Calculated properties

Compound, System, Method, Remark, Areal number density of film O to electrode W contacts [per nm²], Shortest contact distance between film O and electrode W atoms [Å], ⟨d⟩ of O(film)–W(electrode) contacts [Å], Areal number density of film Ti to electrode W contacts [per nm²], Shortest contact distance between film Ti and electrode W atoms [Å], ⟨d⟩ of Ti(film)–W(electrode) contacts [Å]
ferroelectric Pca2_1 Hf0.5Zr0.5O2(001) film sandwiched between W(110) electrodes under short-circuit conditions, "8 cation planes thick, ordered alloy, bcc W strained to fit the film, abrupt single-domain model, polarization counted from cubic fluorite, with Ti in place of all the outermost cations at its top interface, polarized away from the top interface, at the interface that the polarization points away from", r²SCAN+rVV10, not checked against measurements; the film reconstructed here, 20.2, 2.02, 2.14, 21.5, 2.84, 3.28